First-principles data

formula & symmetry & functional & remark & ΔH_f [eV atom⁻¹] \\
\hline
ordered Ba4AgAs0.5P0.5 & C2/m, no. 12 & DFT (PBEsol) & - & -0.42 \\
CdCa2Sb2 & Cmc21, no. 36 & PBEsol+D3(BJ) & doubtful: it includes the strain energy of another functional's geometry & -0.80 \\